clean (0001) surface of ruthenium, reaction benzaldehyde → C7H5O* + H* (by C-H scission), in-plane cell area 1.01 nm²; r2SCAN+rVV10; Bader charge on the reacting Ru atom in the transition state 0.09 e; Bader charge on the reacting C atom in the transition state 0.60 e; Bader charge on the reacting H atom in the transition state -0.07 e